{"compound": "HfGeTi2O8", "space_group": "#25", "system": "under biaxial strain of -3% in the (001) plane", "method": "r²SCAN+rVV10", "strain component in the direction normal to (001) [%]": 6.066}
{"compound": "SnSrTi2O6", "space_group": "#225", "method": "MACE-MPA-0+D3(BJ) (machine-learned potential)", "minimum optical phonon frequency ω_min at the Γ point (imaginary modes negative) [cm-1]": -154.4}
{"compound": "Sc3Y2N5", "space_group": "#139", "system": "using the Sc3In2N5 cell parameters", "method": "DFT (PBEsol)", "average nearest-neighbor distance ⟨dNN⟩ [Å]": 2.207, "⟨dNN⟩ (Y site, 6-fold coordination) [Å]": 2.313}
{"compound": "L10 PdZn", "space_group": "#123", "system": "-1% uniaxial deformation along [100]", "method": "PW91", "D(E) averaged from about 0.2 eV below to about 0.2 eV above EF [states/eV per atom]": 0.214, "⟨vF⟩ [10⁵ m/s]": 11.29, "strain-induced change in total energy [meV atom⁻¹]": 1.107, "uniaxial stress (+ tensile, − compressive) [GPa]": -2.672}
{"compound": "Y2TaNbO8", "space_group": "#3", "method": "DFT (PBE)", "effective mass of electrons [m0]": 3.66}
{"compound": "Ta2WMoSi8", "space_group": "#35", "method": "DFT (LDA)", "atomic volume [Å3/atom]": 13.6}
{"compound": "Ba2MnNiO6", "space_group": "#123", "system": "uniaxially strained by +1% along [110], zero transverse strain", "method": "DFT (PBE)", "magnetization M [μB/atom]": 0.41}
{"compound": "Cd2SeTe", "space_group": "P-4m2", "method": "PBEsol+D3(BJ)", "structural energy difference relative to the R3m form [meV atom⁻¹]": -2.15}